First-principles data

Crystal, Symmetry, Case, Functional, Remark, Result
SrB₂ZrS₃O₃, P1, -, r2SCAN+rVV10, -, V/N 16 Å³/atom
Ti₃Mo₃Ge₂Si, P6̄2m, -, PET-MAD-S 1.6 (machine-learned potential), -, heat of formation -0.6 eV/atom
ScAlN2, R-3m, at 4 GPa, DFT-LDA, -, calculated band gap 0.6 eV
Ti₃Al, Pm3̄m, on the lattice of Ti3In, hybrid DFT (HSE06), doubtful, average Fermi velocity 3.072 10⁵ m/s
MoTaAlC, P6̄m2, -, DFT (PBEsol), without LO-TO splitting, highest phonon wavenumber at q = 0 (without LO–TO splitting) 671 cm-1
ZnN₆, P2₁/c, -, CHGNet 0.3.0+D3(BJ) (machine-learned potential), -, V/N 13 Å³/atom
elpasolite Cs₂NaLuF₆, -, -, DFT (r2SCAN), -, calculated band gap 7.0 eV
TiAuZnGa, Pmmm, -, DFT (r2SCAN), -, a-axis length 3.894 Å; b lattice parameter 3.910 Å; lattice parameter c 4.106 Å; density 10.09 g cm⁻³; mean NN distance 2.759 Å